Simulation summary

Within r2SCAN-L, NbMo3Se7Te (P3m1) is found to have a D(E) averaged from about 0.4 eV below to about 0.4 eV above E$_{F}$ of 0.271 states/eV per atom.
Within LAK, TiTaMn$_{4}$ (#216) (remark: doubtful) is found to have a D(E) averaged from about 0.2 eV below to about 0.2 eV above E$_{F}$ of 0.465 states/eV per atom, a spin polarization near the Fermi level of 56.73 % and a largest single-site spin moment (m$_{max}$) of 2.009 μB.
CoPt$_{5}$Zn$_{4}$ (#123) was studied in rVV10 (remark: without LO-TO splitting), where its maximum zone-center phonon frequency (no LO-TO splitting) equals 224 cm⁻¹.
MgIn2GaSn2 (Ibam) was studied in DFT-HSE06, where its computed VBM–CBM gap equals 0.00 eV.